According to r2SCAN, rhombohedral CuLuO₂ [R3̄m, No. 166] has a shear modulus of 40 GPa and a Young's modulus of 110 GPa.